1. ZrIr [Cmcm, #63], (112) facet: r²SCAN specific surface energy 2.0 J/m²
2. Nb3Ga [P4/mmm], (221) surface: r²SCAN specific surface energy 2.1 J/m²
3. dialuminum trisulfide (Al₂S₃) [R3m, #160], (112̄6) facet: r²SCAN+rVV10 specific surface energy 0.7 J/m²
4. LiRh₄In₅ [P4/m, #83], (100) facet: r²SCAN+rVV10 specific surface energy 1.3 J/m²
5. Ta₄Nb₃WSi₁₆ [P222, #16], (111) facet: r²SCAN specific surface energy 2.0 J/m²
6. TiZnGa2 [P42/mmc], (111) surface: r²SCAN specific surface energy 1.4 J/m²
7. Sr₄LaAsSe₄ [I4/mmm, #139], (001) facet: r²SCAN+rVV10 specific surface energy 0.5 J/m²
8. BiCdZnO₂(PO₄) [Pnma, #62], (210) facet: GGA-PBEsol specific surface energy 0.7 J/m²
9. aluminium trifluoride (AlF₃) [Pm3̄m, #221], (110) facet: r²SCAN (remark: may be polar) specific surface energy 3.7 J/m²
10. ScAl₃Te₆ [P3̄1c, #163], (112̄1) facet: r²SCAN+rVV10 specific surface energy 0.4 J/m²
11. NaRh₂H₇ [Cmmm, #65], (001) facet: r²SCAN specific surface energy 0.7 J/m²
12. La₂BN₃ [P2₁/c, #14], (010) facet: r²SCAN specific surface energy 0.9 J/m²
13. K₁₄Pb₁₇O₂₄ [P1, #1], (110) facet: r²SCAN specific surface energy 0.3 J/m²
14. CaBr2 [Pa-3], (100) surface: r²SCAN+rVV10 specific surface energy 0.4 J/m²
15. ordered Ge₀.₇₅Si₁.₂₅B₅ [P1, #1], (1̄12) facet: r²SCAN (remark: may be polar) specific surface energy 2.4 J/m²
16. SrSnTe₂ [Pm, #6], (110) facet: r²SCAN specific surface energy 0.2 J/m²
17. Cu₂AuTaTe₄ [P4̄2m, #111], (111) facet: r²SCAN+rVV10 (remark: may be polar) specific surface energy 0.7 J/m²
18. A15 Zr₃Au [Pm3̄n, #223], (321) facet: r²SCAN specific surface energy 1.9 J/m²
19. Mg₂Cu₃Be [P4₃32, #212], (100) facet: r²SCAN specific surface energy 1.5 J/m²
20. Gd₇AlV₈O₃₂ [Fmm2, #42], (110) facet: r²SCAN specific surface energy 1.3 J/m²
21. NiAs-type nickel bismuthide [P6₃/mmc, #194], (101̄1) facet, spin-unpolarized: r²SCAN specific surface energy 0.8 J/m²
22. inverse perovskite Ba₃SiO, (001) facet: r²SCAN+rVV10 specific surface energy 0.6 J/m²
23. VW₄Ge₂Si [I4/mcm, #140], (211) facet: GGA-PBEsol specific surface energy 2.4 J/m²
24. CuBe₃ [R3m, #160], (011̄5) facet: r²SCAN specific surface energy 2.5 J/m²